Computed values

[HSE06 on r2SCAN geometries] indium zinc oxide (amorphous, 1 In per 2 Zn), Zn atom (with a share of the trapped electrons; neighbours O at 1.92, 2.03 and 2.09 Å; nearest metal Zn at 2.58 Å; 1.6 Å from the defect) at an O vacancy (charge 0; the missing O was bonded to 3 In and 2 Zn; nearest metals Zn at 1.6 Å, In at 1.9 Å, In at 2.4 Å, Zn at 2.4 Å and In at 2.7 Å) (remark: such values missed their lab check; a learned potential made the glass; includes a lasting rearrangement of the glass; the sign means little, as η is near 1): ⁶⁷Zn C_Q = -14.3 MHz, electric field gradient asymmetry parameter = 0.91
[HSE06 on r2SCAN geometries] gallium zinc oxide (amorphous, 1 Ga per 1 Zn), Zn atom (bonded to 4 O; 3.23 Å from the defect) at an O vacancy holding two H (charge +2; as one H on metal and a hydroxyl; the missing O was bonded to 1 Ga and 2 Zn; nearest metals Ga at 1.7 Å, Zn at 2.1 Å, Zn at 2.1 Å, Zn at 2.9 Å and Zn at 3.8 Å) (remark: such values missed their lab check; a learned potential made the glass; the sign means little, as η is near 1): ⁶⁷Zn C_Q = 29.8 MHz
[r2SCAN with semicore states] amorphous Ga-Zn oxide (Ga:Zn = 1:5), Zn atom (bonded to 4 O at 1.94 to 2.13 Å) (the higher in coupling of 2 such), defect-free, quenched sample 3 (remark: such values missed their lab check; a learned potential made the glass): ⁶⁷Zn C_Q = 40.9 MHz
[LAK on r2SCAN geometries] indium zinc oxide (amorphous, 1 In per 3 Zn), Zn atom (bonded to 4 O; 3.55 Å from the defect) at an O vacancy holding one H (charge +1; as H on metal; the missing O was bonded to 2 In and 2 Zn; nearest metals Zn at 1.9 Å, Zn at 2.2 Å, In at 2.4 Å, In at 2.4 Å and Zn at 3.1 Å) (remark: such values missed their lab check; a learned potential made the glass): ⁶⁷Zn C_Q = 12.3 MHz
[HSE06 on r2SCAN geometries] a-InGaZnO (In:Ga:Zn = 2:1:3), Zn atom (bonded to 5 O; 3.33 Å from the defect) at an O vacancy holding one H (charge -1; as H on metal; the missing O was bonded to 1 In and 2 Zn; nearest metals Zn at 1.2 Å, In at 1.8 Å, Zn at 2.0 Å, Zn at 3.2 Å and Zn at 3.3 Å) (remark: such values missed their lab check; a learned potential made the glass; it may ionize in a larger cell; metals trap two of the electrons, and in HSE06 such forms are almost never as stable as charge +1): ⁶⁷Zn C_Q = -5.1 MHz
[LAK on r2SCAN geometries] indium zinc oxide (amorphous, 1 In per 5 Zn), Zn atom (bonded to 4 O at 1.94 to 2.06 Å), pristine structure from quench run 3 (remark: such values missed their lab check; a learned potential made the glass): ⁶⁷Zn C_Q = 19.8 MHz
[HSE06 on r2SCAN geometries] amorphous In-Ga-Zn oxide (In:Ga:Zn = 1:3:6), Zn atom (neighbours O at 1.93, 2.11, 2.14 and 2.48 Å; H at 1.64 Å; nearest metal Ga at 2.82 Å; 1.64 Å from the defect) at an O vacancy holding two H (charge 0; as two H on metals; the missing O was bonded to 3 In and 1 Zn; nearest metals Zn at 2.3 Å, In at 2.3 Å, In at 2.4 Å, In at 2.5 Å and In at 3.0 Å) (remark: such values missed their lab check; a learned potential made the glass): ⁶⁷Zn C_Q = 40.5 MHz, electric field gradient asymmetry parameter = 0.76
[LAK on r2SCAN geometries] gallium zinc oxide (amorphous, 1 Ga per 2 Zn), Zn atom (bonded to 4 O at 1.86 to 2.12 Å), pristine structure from quench run 6 (remark: such values missed their lab check; a learned potential made the glass): ⁶⁷Zn C_Q = -35.7 MHz